Simulation summary

| Crystal | Symmetry | Case | Functional | Remark | Result |
|---|---|---|---|---|---|
| amorphous solid Ni₆₀Al₁₅N₂₅ | - | melt-quenched, begun with parallel moments | PBEsol | some light atoms bonded to each other; a learned potential made the glass | shortest d(Al–Al) 2.61 Å; smallest distance between aluminum and nitrogen atoms 1.81 Å; smallest distance between aluminum and nickel atoms 2.28 Å; shortest d(N–N) 1.31 Å; smallest distance between nitrogen and nickel atoms 1.75 Å; shortest d(Ni–Ni) 2.31 Å |
| amorphous ternary oxide containing indium and zinc in a mole ratio of 1 to 1 | - | O atom (bonded to 2 In and 2 Zn; 3.10 Å from the defect) at an O vacancy holding one H (charge +1; as H on metal; the missing O was bonded to 2 In and 2 Zn; nearest metals Zn at 1.9 Å, In at 2.1 Å, In at 2.2 Å, Zn at 2.3 Å and Zn at 3.0 Å) | LAK on r²SCAN geometries | such values missed their lab check; a learned potential made the glass | C_Q(¹⁷O) 1.69 MHz |
| low-cristobalite SiO₂ (101) facet terminated by single silanols at 4.9/nm² | - | O atom (in C4H10GaO3; bonded to C and O) of the adsorbed product of the step O-GaEt2* + O3 → O-GaEt(CH2CH2-OOOH)* (earlier: GaEt3 binds at O-H and loses Et as C2H6), coverage 0.61 per nm² | r²SCAN ΔSCF on r²SCAN+rVV10 geometries | not checked against measurements; the product may have lower forms; less sure, as electrons probably drifted into a level that the hole pulls down | O 1s core-level shift with respect to O bound to another O in gaseous O₃ -2.96 eV; final-state part of ΔBE(O 1s) vs. O bonded to O in O₃(g) -1.70 eV |
| ordered Hf₀.₅Zr₀.₅O₂ | Pc | Sc_Hf–Hᵢ complex, polar orthorhombic phase, Hf and Zr in alternate (001) planes, charge -1, spin 1/2, about C1 symmetry, nucleus: Zr with 7 O at 2.06 to 2.30 Å, with the most spin | DD-PBE0 on HSE06 geometries | hardly checked against measurements for such a metal; this charge is never the stable one; the orbital term is left out, and may be large; the isotropic part lacks core polarization | ⁹¹Zr dipolar hyperfine term T (A∥ = a_iso + 2T) -16.6 MHz |
| β-Ga₂O₃ | - | Li_Ga–V_O complex, on the Ga site with 4 O neighbours at a mean 1.84 Å and the O site with 3 Ga neighbours at a mean 1.91 Å, net spin 1 μB at charge +1 and 0 μB at charge 0 | HSE06 | such energies were too low in their lab check | vertical emission energy for radiative electron capture at charge state +1 1.86 eV |
| Ru | P6₃/mmc | unsupported 2.99-nm-thick nanosheet with (0001) faces, made, 14 atomic layers, with 7.9 F atoms/nm² adsorbed in an ordered layer on the top face | r2SCAN | not checked against measurements | adsorption energy per F atom relative to ½ F₂ (negative = bound, no ZPE) -3.17 eV |
| amorphous indium gallium zinc oxide with an atomic ratio of In:Ga:Zn = 2:3:1 | - | O atom (bonded to 2 In and 1 Ga; 3.71 Å from the defect) at interstitial H (charge +1; as a hydroxyl; nearest metals Ga at 2.4 Å, In at 2.5 Å, Ga at 2.5 Å, Ga at 2.8 Å and Ga at 3.0 Å) | HSE06 on r²SCAN geometries | such values missed their lab check; a learned potential made the glass; includes a lasting rearrangement of the glass | C_Q(¹⁷O) 6.30 MHz |
| C-type Y₂O₃ | - | Ge_Y, on the Y site with 6 O neighbours at a mean 2.28 Å, net spin 1 μB at charge 0 and 0 μB at charge -1 | HISS | one charge is never the lowest (negative U); this method missed its lab check | (0/-) thermodynamic transition level above the valence band edge 3.72 eV; (0/-) thermodynamic transition level below the conduction band edge 2.70 eV |
| surface-bound Si(CH₃)₂(N(C(CH₃)(NCH₃))(CH₃)) splitting into surface-bound Me-amd and Si(CH₃)₂ on Co(0001) | - | Me-amd: N,N'-dimethylacetamidinate | rev-vdW-DF2 | this method missed its lab check | activation energy from the adsorbed reactant 0.29 eV |
| reaction Rh(CH2CHCHCH2)(Cp)* → Rh(CH2CHCHCH)(Cp)* + H* on Rh(111) precovered with 12.7 H per nm² | - | 1.57 nm² cell | optB88-vdW//rev-vdW-DF2 | the same calculation in rev-vdW-DF2 missed its lab check on clean surfaces' barriers; it binds differently on the clean surface | ETS(covered) − ETS(clean), both relative to the gas phase 1.33 eV |
| gaseous OsH | - | name: osmium monohydride | G0W0@ωB97X-D3(BJ)//ωB97X-D3(BJ) | not checked against measurements | binding energy of occupied level 7, counted from the highest, with levels of like energy grouped 12.8 eV |
| zinc blende AlN with B on 16.7% of the cation sites and Lu on 16.7% of the cation sites | - | stress-free, one quasi-random Al32B8Lu8N48 cell | r²SCAN+rVV10 | not checked against measurements | ΔE vs. wurtzite (B4) 58.4 meV per formula unit |
| amorphous ternary oxide containing gallium and zinc in a mole ratio of 5 to 1 | - | O atom (bonded to 2 Ga and 1 Zn at 1.82 to 2.02 Å), defect-free, quenched sample 5 | r²SCAN with semicore states | such values missed their lab check; a learned potential made the glass | C_Q(¹⁷O) 3.61 MHz |
| gas-phase formation of Ga(OH)₃ and C₂H₆ from Ga(C₂H₅)(OH)₂ and H₂O by protonolysis | - | - | ωB97X-D3(BJ) | - | singlet TS entropy relative to isolated reactants (T = 298 K, p = 1 bar) -147.0 J/(mol K); ΔZPE‡ (singlet, relative to separated reactants) -3.1 kJ mol⁻¹ |
| polar orthorhombic (Pca21) HfO₂ with La on 6.25% of the cation sites and compensating vacancies on 1.56% of the O sites | - | (111) film at -3% biaxial strain, one quasi-random Hf30La2O63 cell, uniform polarization reversal with oxygen crossing the cation planes, through Pbcm | r²SCAN+rVV10 | this method missed its lab check; real films switch at far lower fields | Ec,int from the path's maximum slope, forward direction 14.1 MV/cm; homogeneous-switching coercive field from the path's steepest slope, backward 15.8 MV/cm |
| InGaZnO₄ (amorphous, low density, 5.24 g/cm³) | - | O atom (bonded to 2 In and 1 Ga; 3.21 Å from the defect) at an O vacancy with one H 4.2 Å away (charge -1; as H on metal; the missing O was bonded to 2 In and 1 Zn; the metals nearest to the vacant site are In at 1.6 Å, In at 1.8 Å, Zn at 2.2 Å, Zn at 2.6 Å and In at 3.4 Å) | r2SCAN | such values missed their lab check; a learned potential made the glass; metals trap two of the electrons, and in HSE06 such forms are almost never as stable as charge +1 | C_Q(¹⁷O) 3.81 MHz; EFG asymmetry parameter η 0.19 |
| gas-phase ion-pair formation e⁻ + Co(CO)(NO)(py) → Co(CO)(NO)⁻ + pyridine⁺ + e⁻ | - | py: pyridine | r²SCAN-D4//ωB97X-D3(BJ) | not checked against measurements | 0 K thermochemical threshold energy 8.80 eV |
| rutile GeO₂ | P4₂/mnm | Cd_Ge, charge 0, spin 1, about D2h symmetry | PBEsol on HSE06 geometries | not a gapped ground state in this method | net spin magnetization summed over all Cd sites 0.29 electrons; net spin magnetization summed over all Ge sites -0.01 electrons; net spin magnetization summed over all O sites 1.72 electrons |
| Nb₃Al | Pm3̄n | unsupported 1.09-nm-thick nanosheet with (111) faces, made, 15 atomic layers, both faces Al-terminated | PBEsol on rescaled r²SCAN geometries | - | Fermi-level DOS per atom 0.906 states/(eV atom) |
| Fe | Im3̄m | in tension along [110], other stresses relaxed | PBEsol | past the first instability in PBEsol | elastic strain energy per atom under a tensile strain of 15% 170.4 meV atom⁻¹; elastic strain energy per atom under a tensile strain of 17.5% 220.6 meV atom⁻¹; elastic strain energy per atom under a tensile strain of 20% 273.2 meV atom⁻¹; elastic strain energy per atom under a tensile strain of 22.5% 327.6 meV atom⁻¹; elastic strain energy per atom under a tensile strain of 25% 384.0 meV atom⁻¹; elastic strain energy per atom under a tensile strain of 27.5% 442.3 meV atom⁻¹ |
| Ge(100)-2×1 saturated with one SH and one H per dimer (SH groups aligned on one side of the row) | - | band of the S-H stretch of weakly hydrogen-bonded SH bonded to Ge (the lower in wavenumber of 2 such; one mode per cell) at the reacting site after the step S-H* + Hf(NMe2)4 → S-Hf(NMe2)3* + HNMe2, 1.3 nm² cell | PBEsol | the product may have lower forms | harmonic vibrational frequency 2278 cm^-1 |
| amorphous ternary oxide containing indium and zinc in a mole ratio of 2 to 1 | - | In atom (with a share of the trapped electrons; neighbours O at 2.13, 2.13 and 2.33 Å; H at 2.24 Å; nearest metal In at 2.73 Å; 1.71 Å from the defect) at an O vacancy holding one H (charge -1; as H on metal; the missing O was bonded to 3 In; nearest metals In at 1.7 Å, In at 2.3 Å, In at 2.5 Å, In at 3.0 Å and In at 3.0 Å) | LAK ΔSCF on r²SCAN geometries | not checked against measurements; a learned potential made the glass; the structure isn't a minimum in HSE06; it may ionize in a larger cell; metals trap two of the electrons, and in HSE06 such forms are almost never as stable as charge +1; without the cell's charged background, about 0.2 eV higher per unit of positive charge | In 3d binding energy relative to the average for indium in the defect-free film -0.11 eV |
| amorphous indium gallium zinc oxide with an atomic ratio of In:Ga:Zn = 2:1:2 | - | O atom (bonded to 1 In and 2 Ga; 2.79 Å from the defect) at interstitial H (charge -1; as H on metal; nearest metals Zn at 1.7 Å, Ga at 2.0 Å, Zn at 2.0 Å, Ga at 3.1 Å and Zn at 3.2 Å) | HSE06 on r²SCAN geometries | such values missed their lab check; a learned potential made the glass; usually not the lowest form at this charge | C_Q(¹⁷O) 5.22 MHz |
| the reaction MoCp2Cl2* → Mo(cyclo[CCHCHCHCH])CpCl2* + H* on Mo(110) precovered with 5.7 CH3 per nm² | - | 1.75 nm² cell | rev-vdW-DF2 | - | C-H bond length in the transition state (breaking bond) 1.58 Å; magnitude of the imaginary vibrational wavenumber at the saddle point, slab kept rigid 984 cm^-1; net charge on the adsorbate at the saddle point (Bader partitioning) -1.75 e; ZPE correction to Ea,fwd -0.14 eV |